Simulation summary

WC predicts that a (100) slab of N6Ti5Zr (C2/m) (film thickness 19.2 Å) has a theoretical band gap of 0.00 eV. DFT-PBE gives a (001) slab of cubic zirconium nitride (film thickness 9.2 Å) a work function of 2.18 eV. When ZrN (Fm-3m) is measured, the work function is 3.9 eV. EAM (force field) gives Al4Ti (R-3m) a volume of 16.5 Å³/atom. DFT-PBEsol gives a (100) slab of Co5Fe2 (C2/m) (film thickness 4.1 Å) a net magnetic moment of 2.05 μB/atom. DFT-PBEsol gives a (111) slab of Fe3Ge (roughly 8 Å in thickness, outermost Fe sites occupied by Ni) a work function of 4.85 eV. PET-MAD-S 1.6 (machine-learned potential) predicts that AsCd2Cl (R3m) has a lowest optical phonon at the zone centre (negative if imaginary) of 35.30 cm⁻¹. revPBE predicts that a neutral Ge vacancy in Co7Ge6Sc4 (Im-3m) (34-atom supercell) has a density of states within about 0.4 eV of the Fermi level of 0.722 states/eV per atom. SevenNet-0 (machine-learned potential) predicts that ZnCd3O4 (P-43m) has a formation energy of -1.13 eV/atom. DFT-PBEsol gives ThCr2Si2-type Ba122 (remark: doubtful) a density of states within about 0.2 eV of the Fermi level of 0.706 states/eV per atom. DFT (r2SCAN) predicts that a (100) slab of ordered PtGe0.5Si0.5 (Pmma) (film thickness 7.4 Å) has a surface energy of 0.72 J/m2. PET-OMat-S (machine-learned potential) gives a (010) slab of ordered Sn0.5Ge0.5S0.5Te0.5 (Cm) (film thickness 4.2 Å) a surface energy of 0.16 J/m2. DFT (r2SCAN) predicts that a (0001) slab of corundum-type indium oxide (R-3c) (film thickness 9.7 Å) has an electron affinity of 4.87 eV. Experimentally, In2O3 (Ia-3) has an electron affinity of 4.5 eV.